DFT results

The reaction [C8H17O3P]* + HfCl4 → Cl* + [C8H17O3P]HfCl3* at a full inhibitor layer of octylphosphonic acid (bound by OctPO3H2 + OH* → PC8H17O3* + H* + H2O; 5.0 per nm²) on OH-terminated amorphous HfO$_2$ (6.7 OH nm⁻²) (in-plane cell area 1.19 nm²) was studied in r2SCAN+rVV10 (remark: not checked against measurements; one patch of a glass that a learned potential made; the reference layer relaxed to a lower form; the top may be a constrained point on the way into the layer), where its saddle-point energy relative to the isolated reactants equals 1.33 eV and its activation barrier from the adsorbed state equals 1.69 eV. Within rev-vdW-DF2//r2SCAN+rVV10, the reaction CoCp2 → C10H9Co* + H* (by C-H scission; CoCp2 = bis(cyclopentadienyl)cobalt) at a full inhibitor layer of butanethiol (bound by BuSH → C4H9S* + ½ H2; 5.7 per nm²), less one molecule per cell, on clean Ru(0001) (in-plane cell area 1.57 nm²) (remark: not checked against measurements; the inhibitors move aside, over an unknown barrier) is found to have a saddle-point energy relative to the isolated reactants of 0.54 eV, an activation barrier from the adsorbed state of 1.00 eV, an E$_{TS}$(inhibited) − E$_{TS}$(uninhibited), each at its best site of 1.98 eV and a reaction energy before product desorption, relative to the separated reactants of -0.28 eV. Within optB88-vdW//r2SCAN+rVV10, the reaction TaCl5 → TaCl4* + Cl* at a full inhibitor layer of aniline (bound by aniline → C6H6N* + ½ H2; 2.7 per nm²), less one molecule per cell, on clean W(110) (in-plane cell area 1.48 nm²) (remark: not checked against measurements) is found to have a saddle-point energy relative to the isolated reactants of -2.69 eV, an activation barrier from the adsorbed state of 0.60 eV and a reaction energy before product desorption, relative to the separated reactants of -2.66 eV. The reaction N-H* + MoOCl4 → N-MoOCl3* + HCl on (111)-oriented TiN terminated by a full monolayer of NH instead of the next plane of nitrogen (in-plane cell area 0.93 nm²) was studied in r2SCAN+rVV10 (remark: this method missed its lab check on barriers; its electronic state is in doubt; the path was followed in a higher electronic state; the saddle may be that of another motion), where its saddle-point energy relative to the isolated reactants equals -0.55 eV.